{"formula": "low-cristobalite SiO₂ (101) facet terminated by single silanols at 4.9/nm²", "case": "Sb atom (in Cl2Sb; bonded to 2 Cl, and to O of the surface) of the adsorbed product of the step O-H* + SbCl3 → O-SbCl2* + HCl, at a coverage of 0.61/nm²", "xc": "r2SCAN+rVV10", "remark": "the product may have lower forms", "d_min(Sb–Cl) [Å]": 2.36, "longest Sb-Cl bond distance [Å]": 2.41, "r(Sb_ads–O_surf) [Å]": 1.93, "perpendicular height above the outermost heavy atom of the adsorbate-free substrate [Å]": 1.2}